We ran DFT (r2SCAN) on an isolated sheet of Ge$_4$P$_2$BrCl (+6% uniaxial strain in its plane, at right angles to a shortest lattice vector, other dimensions held) and found that its theoretical min. direct gap is 1.615 eV. We ran DFT (PBEsol) on InGaSb$_2$ (space group P3m1) and found that its formation energy is -0.08 eV/atom.